{"compound": "a single Cu adatom at a close-packed step, with Si in every second site of its edge, of Cu(100)", "method": "RPBE", "remark": "the added element's arrangement is assumed", "energy at the step's foot relative to the terrace [eV]": -0.257}
{"compound": "Ru adatom on Ru(0001) at a B step with a triangular microfacet and Zn at every third edge site", "method": "r2SCAN+rVV10", "remark": "the program warned about an electronic state; functionals disagree on its spin; the slab's magnetism may be an artefact; the added element's arrangement is assumed", "energy at the step's foot relative to the terrace [eV]": -0.607}